First-principles data

| Compound | Symmetry | System | Method | Result |
|---|---|---|---|---|
| fcc elemental iron | Fm-3m | Co_Fe center, 6.25% Co | WC | average DOS within approximately ±0.4 eV of the Fermi level 1.400 states/eV per atom; spin polarization P close to the Fermi level -38.69 %; total magnetic moment per cell 39.87 μB; highest spin moment of any atom 2.592 μB |
| TaVSn2Se8 | P-1 | - | rVV10 | average DOS within approximately ±0.4 eV of the Fermi level 0.515 states/eV per atom; spin polarization P close to the Fermi level 29.13 %; highest zone-center phonon frequency of the computed cell 226.4 cm⁻¹; highest spin moment of any atom 1.268 μB |